DFT results

formula; symmetry; system; theory; remark; result
cubic Y2O3; Ia-3; F on O's site next to Hf on Y's site, charge -2, spin 1, on the Y site with 6 O at a mean 2.28 Å, about C1 symmetry, nucleus: Y with 6 O at 2.28 to 2.35 Å, 3.75 Å from the atom with the most spin; DD-PBE0 on HSE06 geometries; -; net unpaired spin inside the atomic Voronoi polyhedron 0.165 electrons
HfZrO4; Pc; Mg on Hf's site next to Si on Hf's site, polar orthorhombic phase, Hf and Zr in alternate (001) planes, charge -1, spin 1/2, about C1 symmetry, nucleus: Zr with 7 O at 2.10 to 2.22 Å, 2.15 Å from the atom with the most spin; HSE06; this charge is never the stable one; "net unpaired spin inside the atomic Voronoi polyhedron -0.008 electrons; s-orbital spin population in the atom's PAW sphere -0.002 electrons; d-orbital spin population in the atom's PAW sphere -0.007 electrons"
m-zirconium(IV) oxide; -; O-site Cl neighboring O-site C, charge -2, spin 1/2, on the O site with 4 Zr at a mean 2.21 Å and the O site with 3 Zr at a mean 2.09 Å, about C1 symmetry, nucleus: Zr with 7 O at 2.06 to 2.28 Å, 3.11 Å from the atom with the most spin; r2SCAN on HSE06 geometries; -; net unpaired spin inside the atomic Voronoi polyhedron 0.180 electrons
alpha-Al2O3; R-3c; C on Al's site next to Cl on O's site, charge +1, spin 1/2, about C1 symmetry, nucleus: Cl with 3 Al at 2.13 to 2.27 Å and 1 C at 2.39 Å, part of the defect, 2.39 Å from the atom with the most spin; DD-PBE0 on HSE06 geometries; -; net unpaired spin inside the atomic Voronoi polyhedron 0.051 electrons
baddeleyite-type hafnium(IV) oxide; -; Cu interstitial neighboring Hf-site In, charge -1, spin 1/2, about C1 symmetry, nucleus: Hf with 7 O at 2.07 to 2.28 Å and 1 Cu at 2.69 Å, 2.69 Å from the atom with the most spin; DD-PBE0 on HSE06 geometries; this charge is never the stable one; net unpaired spin inside the atomic Voronoi polyhedron 0.097 electrons
diamond cubic Si; Fd-3m; Pt on Si's site next to Sn on Si's site, charge -1, spin 1/2, about C1 symmetry, nucleus: Sn with 3 Si at 2.55 to 2.56 Å and 1 Pt at 2.56 Å, part of the defect, 2.56 Å from the atom with the most spin; HSE06; sensitive to the k-mesh; "net unpaired spin inside the atomic Voronoi polyhedron 0.007 electrons; s-orbital spin population in the atom's PAW sphere -0.002 electrons; p contribution to the site's PAW-sphere spin magnetisation -0.005 electrons; d-orbital spin population in the atom's PAW sphere 0.007 electrons; f-electron spin density integrated over the atomic PAW sphere 0.001 electrons"
α-germanium; -; Zn interstitial, at the measured lattice, charge +1, spin 1/2, about Td symmetry, nucleus: Ge with 4 Ge at 2.44 to 2.45 Å, 10.11 Å from the atom with the most spin, mean of 12 alike; DD-PBE0 on HSE06 geometries; probably depends on the cell's size; net unpaired spin inside the atomic Voronoi polyhedron 0.005 electrons
rutile SnO2; P42/mnm; Rh on Sn's site, charge +1, spin 1, about D2h symmetry, nucleus: Sn with 6 O at 2.05 to 2.10 Å, 3.2 Å from the atom with the most spin, mean of 2 alike; DD-PBE0 on HSE06 geometries; -; net unpaired spin inside the atomic Voronoi polyhedron -0.003 electrons